Computed values

1. cubic K2HfPoO6 in Fm-3m: r²SCAN bulk modulus 154 GPa
2. trigonal Pd2AsTe3 in P-3m1: PBEsol volume 22.4 Å³/atom
3. trigonal Ba3Ga3Si2SbO14 in P321: HSE06 onset of strong absorption (10 per μm) 6.155 eV, reflectance at 589 nm 7.403 %, refractive index at 589 nm 1.748, extinction coefficient at 589 nm 0.000, refractive index at 193 nm 2.048, extinction coefficient at 193 nm 0.228
4. tetragonal BeMn3Te4 in P-4m2, ε_[110] = +2.25%, uniaxial: B1WC computed band gap 2.45 eV
5. monoclinic MnGeCl4 in C2/m: rVV10 shear modulus (Hill average) 11.33 GPa, Young's modulus (Hill average) 29.38 GPa, largest spin moment on one atom 4.482 μB, Poisson's ratio (Hill average) 0.297
6. trigonal Cu2C2N2TeSe in P3m1: r²SCAN mean electron effective mass 0.49 m_e
7. tetragonal indium bismuthide in P4/nmm, under biaxial strain of -3.6% in the (100) plane, other dimensions fixed: PET-OMat-S (machine-learned potential) energy relative to the unstrained cell 21.68 meV/atom, mean in-plane stress, positive in tension -3.087 GPa
8. triclinic InAl3SbAs3 in P1: r²SCAN shear modulus (Hill average) 36.94 GPa, Young's modulus (Hill average) 93.20 GPa, Poisson's ratio (Hill average) 0.262, Vickers hardness (empirical estimate) 5.578 GPa, longitudinal speed of sound in a polycrystal 5.115 km/s